DFT results

r2SCAN ΔSCF on r2SCAN+rVV10 geometries predicts that a surface Ru atom (bonded to 6 Al and 4 Ru, and to Hf and I of the adsorbate; 0.1 Å above the adsorbate-free surface's top heavy atom; one of 2 alike) beside intact adsorbed HfI4 on bare RuAl(110) (coverage 1.00 per nm²) (remark: its lab check passed, but had no case like this; partly dissociated, with a bond stretched by over 18%) has an EB(Ru 3d5/2) − EB(substrate Ru 3d5/2) of 0.36 eV, a Ru 3d5/2 CLS in the initial-state approximation, relative to the substrate peak of 0.29 eV and a final-state (screening) contribution to the Ru 3d5/2 binding energy shift from the substrate line of 0.07 eV.